Simulation summary

We ran HSE03 on a (100) slab of Pt₂MnTa (space group I4/mmm) (d_slab = 7.7 Å) and found that its magnetization M is 0.94 Bohr magnetons per atom.
We ran r2SCAN+SOC on substitutional Cd on the Ru site in Al₃Ru₂ (space group I4/mmm) (1/10 substitution) and found that its energy of substitution is 2.51 eV.
When Sc substituting for W in triclinic CuWO4 (space group P-1) (1 in 4) is calculated with SOGGA (remark: not the ground state), the total spin magnetic moment of the cell is 2.976 Bohr magnetons and the maximum site-projected spin moment is 0.830 Bohr magnetons.
We ran DFT-PBEsol on MgSc5N6 (space group C2/m) and found that its compression modulus is 197 GPa.
We ran DFT-r2SCAN on a (110) slab of CuRh₅ (space group C2/m) (d_slab = 10.2 Å) and found that its E_vac − EF is 4.58 eV.
We ran MACE-MPA-0 (machine-learned potential) on substitutional Cu on the Ir site (next to 12 Ir) in RhIr₃ (space group P4/mmm) (1/24 substitution) and found that its energy of substitution is 0.56 eV.
When a (101) slab of SnAu₄Y (space group P4/mmm) (d_slab = 13.5 Å) is calculated with DFT-PBEsol, the E_vac − EF is 4.60 eV.
When a (112̄0) slab of Y₃C (space group R3̄m) (d_slab = 5.3 Å) is calculated with rMS-RPBEl, the E_vac − EF is 2.81 eV.